transition-state theory on r2SCAN+rVV10 gives the reaction O-H* + MoO2Cl2 → O-MoO2Cl* + HCl at a full inhibitor layer of methanesulfonic acid (bound by MeSO3H + OH* → CH3SO3* + H2O; 3.4 per nm²), less one molecule per cell, on a-SiO2 with an OH site density of 4.1 sites/nm² (lateral cell area 1.45 nm², under 10 Pa of gas) (remark: not checked against measurements; one patch of a glass that a learned potential made; the slab has a lower form; with estimated vibrations) an Arrhenius E_a of the reaction from the adsorbed state at 400 °C of 0.83 eV, a log10 of the forward prefactor in s⁻¹ at 400 °C, with the adsorbed state as the initial state of 11.6, a log10 of the rate constant from the adsorbed state in s⁻¹ at 400 °C of 5.4, a log k_b (base 10, backward reaction, s⁻¹) at 400 °C of 12.7 and a log10 of the fraction of impinging molecules that react at 400 °C of -6.8. transition-state theory on rev-vdW-DF2//r2SCAN+rVV10 predicts that the reaction N-H* + MoO2(acac)2 → N-MoO2(acac)* + Hacac (MoO2(acac)2 = bis(acetylacetonato)dioxomolybdenum) on a-Si3N4 with an areal density of 4.3 per nm² for NH2 and 4.3 per nm² for NH (lateral cell area 2.33 nm², under 10 Pa of gas) (remark: this method missed its lab check on sticking probabilities; a lower path may exist; its edge-sharing tetrahedra may be unusually reactive; one patch of a glass that a learned potential made; the slab has a lower form) has an Arrhenius E_a of the reaction from the adsorbed state at 250 °C of 0.58 eV, a log10 of the rate constant from the adsorbed state in s⁻¹ at 250 °C of 7.0, a log k_b (base 10, backward reaction, s⁻¹) at 250 °C of 10.0 and a log10 of the fraction of impinging molecules that react at 250 °C of -3.8. transition-state theory on rev-vdW-DF2//r2SCAN+rVV10 predicts that the reaction Hf(OtBu)4 → C16H35HfO4* + H* (by C-H scission; Hf(OtBu)4 = tetrakis(tert-butoxo)hafnium) at a full inhibitor layer of (dimethylamino)trimethylsilane (bound by SiMe3(NMe2) → SiC5H14N* + ½ H2; 2.0 per nm²) on clean (110) facet of W (lateral cell area 1.48 nm², under 10 Pa of gas) (remark: not checked against measurements; with estimated vibrations) has an Arrhenius E_a of the reaction from the adsorbed state at 250 °C of 1.61 eV, a log10 of the rate constant from the adsorbed state in s⁻¹ at 250 °C of -5.7, a log k_b (base 10, backward reaction, s⁻¹) at 250 °C of 3.3 and a log10 of the fraction of impinging molecules that react at 250 °C of -21.5. transition-state theory on rev-vdW-DF2//r2SCAN+rVV10 gives the reaction HfI4 → HfI4* (between the inhibitors) at a full inhibitor layer of ethanol (bound by EtOH → C2H5O* + ½ H2; 5.7 per nm²), less one molecule per cell, on clean (0001) facet of Ru (lateral cell area 1.57 nm², under 10 Pa of gas) (remark: not checked against measurements; from a constrained structure, not a true saddle; the inhibitors move aside, over an unknown barrier; the top may be a constrained point on the way into the layer; with estimated vibrations) an Arrhenius E_a of the reaction from the adsorbed state at 250 °C of 0.08 eV, a log10 of the rate constant from the adsorbed state in s⁻¹ at 250 °C of 11.3, a log k_b (base 10, backward reaction, s⁻¹) at 250 °C of -13.1 and a log10 of the fraction of impinging molecules that react at 250 °C of -3.5. transition-state theory on r2SCAN+rVV10 predicts that the reaction [C2F3O2]* + Mo(CO)6 → [C2F3O2]Mo(CO)5* + CO at a full inhibitor layer of CF3COOH (bound by CF3COOH + OH* → C2O2F3* + H2O; 3.6 per nm²) on amorphous Al2O3 with 7.2 OH per nm² (1.11 nm² cell, gas at 10 Pa) (remark: not checked against measurements; an unconfirmed saddle; one patch of a glass that a learned potential made; the slab has a lower form; with estimated vibrations) has an Arrhenius E_a of the reaction from the adsorbed state at 250 °C of 1.56 eV, a log10 of the forward prefactor in s⁻¹ at 250 °C, with the adsorbed state as the initial state of 12.8, a log10 of the rate constant from the adsorbed state in s⁻¹ at 250 °C of -2.2, a log k_b (base 10, backward reaction, s⁻¹) at 250 °C of 8.4 and a log10 of the fraction of impinging molecules that react at 250 °C of -13.6.